{"formula": "NaFeAs", "sg": "P4/nmm", "xc": "WC", "remark": "doubtful", "density of states within about 0.4 eV of the Fermi level [states/eV per atom]": 0.666}
{"formula": "In5GaAs6", "sg": "Amm2", "case": "neutral vacancy on the indium sublattice (next to 6 As), cell size N_atoms = 24", "xc": "DFT-PBEsol", "density of states within about 0.4 eV of the Fermi level [states/eV per atom]": 0.351}